{"compound": "clean Mo(110) against amorphous Si3N4 bearing 4.3 F/nm² and 4.3 NH/nm²", "system": "initial uptake of bis(ethylbenzene)molybdenum with no inhibitor, 10 Pa precursor partial pressure", "method": "transition-state theory on rev-vdW-DF2//r²SCAN+rVV10 (no better than guessing on published processes)", "remark": "this method missed its lab check on sticking probabilities; first steps on ideal surfaces, not a film's selectivity; one patch of a glass that a learned potential made; the slab has a lower form; this approach missed its lab check on selectivity; uptake on Mo(110) may be too high; uptake on fluorinated Si3N4 is rough", "uptake rate ratio, Mo(110) versus fluorinated Si3N4 (log10), at 150 °C": 21.9, "uptake rate ratio, Mo(110) versus fluorinated Si3N4 (log10), at 250 °C": 19.1, "uptake rate ratio, Mo(110) versus fluorinated Si3N4 (log10), at 350 °C": 17.1}